Simulation summary

At the RPBE//rev-vdW-DF2 level, the reaction Ni(CH3C(O)CHC(CH2)O)(acac)* → Ni(acac)* + CH3C(O)CHC(CH2)O* on Si-terminated NiSi2(111) (acac: acetylacetonate) (remark: this method puts whole depositions too far uphill) shows a reaction energy for separately adsorbed reactants and products of -0.88 eV.
According to rev-vdW-DF2, breakdown of Mo(CO)4 already adsorbed on molybdenum (321) into Mo(CO)3* and CO* (remark: this method puts whole depositions too far uphill) has a reaction energy for separately adsorbed reactants and products of -0.54 eV.
At the optB88-vdW//rev-vdW-DF2 level, the reaction SiH* → H* + Si* on Ni/Si-terminated NiSi(010) (axes b < a < c) (remark: not checked against measurements) shows a reaction energy for separately adsorbed reactants and products of -0.05 eV.
According to RPBE//rev-vdW-DF2, dissociation of adsorbed SiF2I into SiFI* and F* on Si-terminated Mo3Si(110) (remark: not checked against measurements) has a reaction energy for separately adsorbed reactants and products of 0.38 eV.
According to RPBE//rev-vdW-DF2, hfac ligand loss on Ir(111) (Zn(C2H5)(hfac)* → Zn(C2H5)* + hfac*) (hfac: hexafluoroacetylacetonate) (remark: this method puts whole depositions too far uphill) has a reaction energy for separately adsorbed reactants and products of 0.02 eV.
According to rev-vdW-DF2//r2SCAN+rVV10, the reaction [C4H10O3P]* + Mo(PhEt)2 → [C4H10O3P]Mo(PhEt)* + PhEt (Mo(PhEt)2 = bis(ethylbenzene)molybdenum) at a full inhibitor layer of butylphosphonic acid (bound by BuPO3H2 + OH* → PC4H10O3* + H2O; 5.4 per nm²), less one molecule per cell, on non-crystalline Al2O3 with 7.2 surface OH groups per square nanometer (supercell area of 1.11 nm²) (remark: not checked against measurements; one patch of a glass that a learned potential made; the reference layer relaxed to a lower form; the separated products may be too high; the slab has a lower form) has a net reaction energy with reactants and products at infinite separation of 2.25 eV.
At the rev-vdW-DF2//r2SCAN+rVV10 level, the reaction [C5H13O2Si]* + Ru(tmm)(CO)3 → [C5H13O2Si]Ru(tmm)(CO)2* + CO (Ru(tmm)(CO)3 = tricarbonyl(trimethylenemethane)ruthenium) at a full inhibitor layer of trimethoxy(propyl)silane (bound by Si(nPr)(OMe)3 + H* → SiC5H13O2* + CH4O; 2.8 per nm²), less one molecule per cell, on non-crystalline SiO2 with 4.1 surface OH groups per square nanometer (supercell area of 1.45 nm²) (remark: not checked against measurements; one patch of a glass that a learned potential made; the slab has a lower form) shows a ΔE_rxn (separated reactants → adsorbed products) of 1.03 eV and a net reaction energy with reactants and products at infinite separation of 1.07 eV.
At the optB88-vdW//rev-vdW-DF2 level, the elementary step SiCl4* + * → SiCl3* + Cl* on tetragonal WSi2(112) with Si termination (remark: not checked against measurements) shows a reaction energy for separately adsorbed reactants and products of -1.52 eV.
At the optB88-vdW//rev-vdW-DF2 level, the elementary step SiIOH* + * → SiOH* + I* on tetragonal MoSi2(112) with Si termination (remark: not checked against measurements; the surface itself rearranges) shows a reaction energy for separately adsorbed reactants and products of -0.15 eV.
At the rev-vdW-DF2//r2SCAN+rVV10 level, the reaction O-H* + HfCl4 → O-HfCl3* + HCl on amorphous MoO3 with 4.1 OH per nm² (a model of molybdenum's native oxide) (1.46 nm² cell) (remark: not checked against measurements; one patch of a glass that a learned potential made) shows a ΔE_rxn (separated reactants → adsorbed products) of -0.61 eV, a net reaction energy with reactants and products at infinite separation of -0.10 eV and a by-product desorption energy of 0.50 eV.
At the r2SCAN+rVV10//rev-vdW-DF2 level, H2O* + I* → HI* + OH* on Rh(111) (remark: not checked against measurements; the slab's lower magnetic state isn't used) shows a reaction energy for separately adsorbed reactants and products of 2.09 eV.
According to r2SCAN+rVV10, the reaction O-H* + HfCp(NMe2)3 → O-Hf(C5H5)(NMe2)2* + HNMe2 (HfCp(NMe2)3 = (cyclopentadienyl)tris(dimethylamido)hafnium) on amorphous TiO2 with 4.1 OH per nm² (1.46 nm² cell) (remark: not checked against measurements; one patch of a glass that a learned potential made) has a ΔE_rxn (separated reactants → adsorbed products) of -3.37 eV, a net reaction energy with reactants and products at infinite separation of -1.85 eV and a by-product desorption energy of 1.52 eV.